First-principles data

[ωB97M-V//ωB97X-D3(BJ)] reaction RuF₄(g) → RuF₃(g) + F(g) (remark: not checked against measurements): D_0 = 3.28 eV
[optB88-vdW//r2SCAN+rVV10] a-Si₃N₄ with an areal density of 4.3 per nm² for NH₂ and 4.3 per nm² for NH, reaction Ru(tmm)(CO)3 → Ru(tmm)(CO)2* + CO (Ru(tmm)(CO)3 = tricarbonyl(trimethylenemethane)ruthenium) at a full inhibitor layer of HCOOH (bound by HCOOH + NH2* → CHO2* + NH3; 4.3 per nm²), less one molecule per cell,, cell footprint 1.16 nm² (remark: not checked against measurements; an unconfirmed saddle; its edge-sharing tetrahedra may be unusually reactive; one patch of a glass that a learned potential made; the slab has a lower form): apparent barrier (transition state vs. separated reactants) = 0.77 eV, transition-state energy relative to the adsorbed state = 1.56 eV, shift of the transition-state energy by the inhibitor, inhibited less uninhibited surface, each at its best site = 0.06 eV
[transition-state theory on rev-vdW-DF2//r2SCAN+rVV10] bare W(110), reaction [C4H10O3Si]H* + MoCl5 → [C4H10O3Si]MoCl4* + HCl at a full inhibitor layer of butyltrihydroxysilane (bound by Si(nBu)(OH)3 → SiC4H11O3* + ½ H2; 5.4 per nm²), 1.48 nm² cell, gas at 10 Pa (remark: not checked against measurements; each molecule is taken to wait as the bound ion; from a constrained structure, not a true saddle; the adsorbed precursor is ionized, so this holds only at about one per cell; with estimated vibrations): base-10 logarithm of the per-site net rate in s⁻¹ at 250 °C, assuming no competing reactions = -12.9, base-10 logarithm of the per-site net rate in s⁻¹ at 400 °C, assuming no competing reactions = -9.4, base-10 logarithm of the per-site net rate in s⁻¹ at 550 °C, assuming no competing reactions = -8.0
[r2SCAN] HfO₂ (hafnium oxide) [#29], complex formed by H at an interstitial site and a Si substitutional on Hf (Hᵢ–Si_{Hf}), charge -1, C1 symmetry, atom: the defect's Si, with 1 H and 3 O as neighbours: largest principal self-force constant with all other atoms frozen = 47.9 eV/Å², second-largest eigenvalue of the single-atom Hessian (all other atoms frozen) = 38.7 eV/Å², on-site force constant along the softest direction (all other atoms fixed) = 33.8 eV/Å²
[r2SCAN ΔSCF on r2SCAN+rVV10 geometries] bare NiSi(010), in the setting Pnma, whose b is the shortest axis, C atom (bonded to 3 H and N; one of 3 alike) of intact adsorbed AlH3(NMe3), coverage 0.89 per nm² (remark: not checked against measurements; the thin slab distorts; the surface is metastable, as it has a lower form; at best metastable, as a reacted form is lower; the hole is probably overscreened in this small cell): core-level C 1s binding-energy shift (relative to C bonded to 3 H and N in gaseous AlH3(NMe3), after adding the adsorbate-free surface's work function) = 0.16 eV, final-state (screening) part of the C 1s shift (relative to C bonded to 3 H and N in gaseous AlH3(NMe3), after adding the adsorbate-free surface's work function) = -1.62 eV
[transition-state theory on rev-vdW-DF2//r2SCAN+rVV10 (no better than guessing on published processes)] bare Ru(0001) vs. methylated a-SiO₂ as a SiOCH model (2.8 nm⁻² Si-CH₃, 1.4 nm⁻² OH), initial uptake of bis(ethylcyclopentadienyl)ruthenium after the inhibitor 1,2,4-triazole (100 Pa; a layer with a one-molecule gap in each cell wherever it stays), gas-phase precursor at a pressure of 10 Pa (remark: this method missed its lab check on sticking probabilities; first steps on ideal surfaces, not a film's selectivity; one patch of a glass that a learned potential made; the slab may have a lower form; this approach missed its lab check on selectivity; uptake on Ru(0001) may be too high; uptake on SiOCH may be too high): decadic logarithm of the uptake rate ratio r(Ru(0001))/r(SiOCH) at 250 °C = 17.0, decadic logarithm of the uptake rate ratio r(Ru(0001))/r(SiOCH) at 350 °C = 13.6
[optB88-vdW//r2SCAN+rVV10] amorphous SiO2 with 4.1 OH per nm², reaction O-H* + Ru(EtCp)2 → O-Ru(EtCp)* + EtCpH (Ru(EtCp)2 = bis(ethylcyclopentadienyl)ruthenium) at a full inhibitor layer of butyltrihydroxysilane (bound by Si(nBu)(OH)3 + H* → SiC4H11O2* + H2O; 2.8 per nm²), 1.45 nm² cell (remark: not checked against measurements; from a constrained structure, not a true saddle; one patch of a glass that a learned potential made; the slab has a lower form): apparent barrier (transition state vs. separated reactants) = 1.77 eV, transition-state energy relative to the adsorbed state = 2.99 eV
[r2SCAN+rVV10] clean TiN(100), reaction [C4H9N]H* + Ru(EtCp)2 → [C4H9N]Ru(EtCp)* + EtCpH (Ru(EtCp)2 = bis(ethylcyclopentadienyl)ruthenium) at a full inhibitor layer of butylamine (bound by BuNH2 → C4H10N* + ½ H2; 5.6 per nm²), cell footprint 1.78 nm² (remark: not checked against measurements; a structure isn't fully relaxed; from a constrained structure, not a true saddle): apparent barrier (transition state vs. separated reactants) = 6.82 eV
[r2SCAN ΔSCF] monoclinic ZrO2 [P21/c], Ga on Zr's site next to a vacancy of O, charge +1, on the O site with 3 Zr at 2.05 to 2.16 Å, atom: Ga with 5 O at 1.92 to 2.27 Å, part of the defect (remark: such values missed their lab check, which had only other elements): Ga 2p binding energy minus that of gallium substituting for zirconium in charge state -1 = 0.51 eV, Ga 2p BE shift due to initial-state effects, relative to the Ga-on-Zr defect at q = -1 = 0.51 eV, Ga 2p XPS shift due to final-state effects (referenced to gallium substituting for zirconium in the -1 charge state) = 0.00 eV
[r2SCAN+rVV10//PBE0-D3(BJ)] the gas-phase reaction Co(EtCp)2 → Co(EtCp) + EtCp (remark: not checked against measurements; a ground state's spin is unsure): enthalpy change for the reaction at 298 K = 395.9 kJ mol⁻¹
[PBE0-D3(BJ)] gaseous PtCl4: electric dipole moment = 0.00 D, energy of the highest-lying occupied molecular orbital = -8.70 eV, calculated HOMO-LUMO separation = 2.26 eV, zero-point vibrational correction = 13.6 kJ mol⁻¹, standard molar entropy S°_m(298 K) = 372 J/(mol K), strongest infrared absorption peak, harmonic wavenumber = 403 cm^-1
[r2SCAN+rVV10] Ir(111) with one fcc-bound O atom per four top-layer Ir atoms (2×2 periodicity), S atom (bonded to C, and to Ir of the surface) of intact adsorbed COS, surface coverage 0.98 nm⁻² (remark: at best metastable, as a reacted form is lower): bond distance R(S–C) = 1.77 Å, length of the S-Ir bond to the substrate = 2.29 Å, height above the topmost non-hydrogen atom of the adsorbate-free surface = 1.1 Å
[r2SCAN with semicore states] amorphous In-Ga-Zn oxide (In:Ga:Zn = 1:2:1), Zn atom (bonded to 5 O at 1.94 to 2.13 Å), defect-free, quenched sample 2 (remark: such values missed their lab check; a learned potential made the glass): C_Q(⁶⁷Zn) = 23.3 MHz
[r2SCAN+rVV10] otherwise H-covered Si(001)-2×1 with rebonded SB steps, reaction PH3(g) → PH2* + H* (dissociative adsorption) at the two atoms of the upper terrace's last dimer (bare Si and bare Si), 4.73 nm² cell (remark: not checked against measurements): ΔE_ads before reaction (negative if bound) = -0.92 eV, reaction energy from separated reactants to product = -2.35 eV
[LC-ωPBE-D3(BJ)/SMD//B3LYP-D4] Si–N bond-breaking reaction of Si(NHSiH₃)₃-NH₂ (a cluster representing silicon nitride) with HF and HCl in water, associative mechanism, 3 additional explicit waters, preformed etchant complex at 1 mol/L (remark: this method missed its lab check; the change with temperature is unreliable; ωB97M-V's Si-N barriers are far below those from measured etch rates): log10(k_Eyring/s⁻¹) per bond at 80 °C with 1 mol/L pre-associated etchant = 6.7
[optB88-vdW//rev-vdW-DF2] F adatom on Al/Ni-terminated NiAl(110) (remark: the same calculation in rev-vdW-DF2 missed its lab check): Ead (negative = bound) = -4.92 eV, ΔEf [HF(g)/H₂(g) reference] = -1.13 eV
[CCSD(T)//ωB97X-D3(BJ)] the gas-phase reaction MoOF4 + Si(NH2)4 → MoO(NH2)F3 + SiF(NH2)3, second reactant: a molecular model of an amino group; surface modeled: silicon nitride (remark: not checked against measurements): molar reaction enthalpy ΔrH at T = 298 K = -52.4 kJ mol⁻¹
[PBEsol] single Ru adatom on 0.25 ML O/Ru(0001) (remark: not checked against measurements; the adatom is metastable, as it's lower once it enters or rearranges the surface; the added element's arrangement is assumed): adatom migration barrier for hopping in the most favorable direction = 0.773 eV
[ωB97M-V/C-PCM//B3LYP-D4] hydrolytic cleavage of the silicon–oxygen bond of the SiO₂ model compound Si(OH)₃-OSi(OH)F₂ by H₃O⁺ in aqueous acid, 3 additional explicit H₂O, etchant at 1 mol L⁻¹, associative reaction path (remark: this method missed its lab check; in ωB97M-V/SMD it lies below a neighboring minimum, so is no barrier from that side; probably too high, as the hydronium must stay beside the bond): ΔG_TS1 relative to the sum of the isolated reactants (Si–O bond making, T = 25 °C) = 68.5 kJ mol⁻¹, free energy of the hydrogen-transfer transition state TS2 with respect to the isolated reactants at 25 °C = 84.8 kJ mol⁻¹, ΔG(isolated reactants → TS3) at 25 °C with Si-O bond breaking and H transfer in TS3 = 85.5 kJ mol⁻¹
[CCSD(T)//ωB97X-D3(BJ)] gaseous Si2H6, name: disilane: IP_vert = 10.66 eV, adiabatic ionization energy (AIE) = 9.58 eV
[r2SCAN + transition-state theory with a kT/h prefactor] defect-free O site near the all-amorphous interface of Al₂O₃ on InGaZn₄O₇, 1.4 Å into the amorphous InGaZn4O7 from interface 2, total charge +1, reaction: O-H → H on another O, sought towards the channel's middle (remark: one path at one site in one model; not checked against measurements): log10 of the ZPE-corrected reverse rate constant in s⁻¹ at 125 °C = 5.7, log10 of the ZPE-corrected reverse rate constant in s⁻¹ at 400 °C = 8.9
[binary-encounter-Bethe (BEB) theory on Hartree-Fock orbitals with an ωB97M-V threshold] gaseous Nb(NtBu)F3, name: (tert-butylimido)trifluoroniobium (remark: not checked against measurements; Hartree-Fock's electronic state may differ from DFT's): Maxwellian EII rate coefficient at kT_e = 2 eV = 2.4e-16 m³/s, Maxwellian EII rate coefficient at kT_e = 3 eV = 2.2e-15 m³/s, Maxwellian EII rate coefficient at kT_e = 5 eV = 1.6e-14 m³/s, Maxwellian EII rate coefficient at kT_e = 10 eV = 1e-13 m³/s
[scalar-relativistic r2SCAN] an isolated pair of neutral Ne and Ni atoms, lowest electronic state found, positive if the Ni end is positive: dipole at 0.45 Å internuclear separation = -0.01 D, dipole at 0.5 Å internuclear separation = -0.65 D, dipole at 0.6 Å internuclear separation = -1.77 D, dipole at 0.7 Å internuclear separation = -2.51 D, dipole at 0.8 Å internuclear separation = -2.71 D, dipole at 0.9 Å internuclear separation = -2.46 D
[r2SCAN] amorphous InGaZnO_x (In/Ga/Zn molar ratio 2/1/1), In atom (bonded to 5 O; to 6 O without the defect; 2.32 Å from the defect) at an O vacancy holding two H (charge +2; as one H on metal and a hydroxyl; the missing O was bonded to 3 In; nearest metals In at 1.9 Å, In at 2.1 Å, In at 2.3 Å, In at 3.1 Å and Ga at 3.3 Å) (remark: not checked against measurements; a learned potential made the glass; without the cell's charged background, about 0.2 eV higher per unit of positive charge; with the core hole its sign may differ): initial-state chemical shift of the In 1s binding energy from its mean in the defect-free film = 0.30 eV, defect-induced initial-state shift in the In 1s binding energy of the same atom = -0.03 eV
[transition-state theory with Eckart tunneling on r2SCAN-D4//ωB97X-D3(BJ)] exchange reaction GeCl₄(g) + AlI₃(g) → GeCl₃I(g) + AlClI₂(g) (remark: not checked against measurements): log10 k_HPL at 100 °C (k in cm³/molecule/s) = -20.1, log10 k_HPL at 200 °C (k in cm³/molecule/s) = -19.1, log10 k_HPL at 300 °C (k in cm³/molecule/s) = -18.4, log10 k_HPL at 400 °C (k in cm³/molecule/s) = -17.9
[transition-state theory with Eckart tunneling on ωB97M-V//ωB97X-D3(BJ)] TaCl₅ + HI → TaCl₄I + HCl (gas-phase protonolysis) (remark: this method missed its lab check on rates): log10 k_HPL at 100 °C (k in cm³/molecule/s) = -18.0, log10 k_HPL at 200 °C (k in cm³/molecule/s) = -17.0, log10 k_HPL at 300 °C (k in cm³/molecule/s) = -16.3, log10 k_HPL at 400 °C (k in cm³/molecule/s) = -15.7
[PW6B95-D3(BJ)//ωB97X-D3(BJ)] initial complex of Ir(CH₂CHCH₂)(CO)₃ with Al(CH₃)₃ on the gas-phase ligand-exchange pathway to Ir(CH₃)(CO)₃ + Al(CH₂CHCH₂)(CH₃)₂, S = 0 (remark: not checked against measurements): enthalpy at 298 K with respect to the infinitely separated reactants = -48.5 kJ mol⁻¹
[B3LYP-D4/C-PCM] transition state of the first step of aqueous silicon–nitrogen bond cleavage by H₂PO₄⁻ in the silicon nitride model compound Si(OH)₃–NH₂, 3 further explicit waters, etchant at 1 mol/L, associative path; at this point: Si-O forms: r(Si–N_leaving) = 1.866 Å, magnitude of the imaginary vibrational frequency = 54 cm^-1, Si-O distance (forming bond) = 2.630 Å, angle between the incoming and leaving groups at the reaction center = 179 degrees
[r2SCAN+rVV10] HfSiO₄ in the amorphous state, one H2O molecule, energetically preferred site in one glass model, centered 2.46 Å from the nearest atom of the unperturbed network, closest approach H–O at 1.72 Å, guest at rest (remark: a learned potential made the glass; for the intact gas, which may also react with the glass): 7th highest harmonic vibrational wavenumber of the guest in the rigid glass = 360 cm^-1, 8th highest harmonic vibrational wavenumber of the guest in the rigid glass = 250 cm^-1, 9th highest harmonic vibrational wavenumber of the guest in the rigid glass = 190 cm^-1
[rev-vdW-DF2//r2SCAN+rVV10] Me2NNH2 adsorbed on hydroxylated α-Al2O3(0001), with 15.3 bridging OH per nm², coverage 0.73 × 10¹⁴ cm⁻², molecular state (remark: not checked against measurements): energy of adsorption, negative when adsorption is favorable = -0.84 eV
[r2SCAN] an O vacancy holding one H in amorphous In-Ga-Zn oxide (In:Ga:Zn = 5:1:6), mean over sites (remark: a learned potential made the glass; not checked against measurements): reaction energy per H atom for vacancy filling by H₂ gas (negative if favourable), vacancy charge 0 empty and +1 filled, EF at the conduction band minimum = -0.71 eV, reaction energy per H atom for vacancy filling by H₂ gas (negative if favourable), vacancy charge +2 empty and +1 filled, EF at the conduction band minimum = -0.02 eV
[r2SCAN] In₂O₃ in the amorphous state, In atom (bonded to 6 O; 3.21 Å from the defect) at interstitial H (charge +1; as a hydroxyl; nearest metals In at 2.5 Å, In at 2.5 Å, In at 2.7 Å, In at 2.8 Å and In at 2.9 Å) (remark: such values missed their lab check, which had only other elements; a learned potential made the glass; the sign means little, as η is near 1): C_Q(¹¹⁵In) = -118 MHz, electric-field-gradient (EFG) asymmetry η = 0.91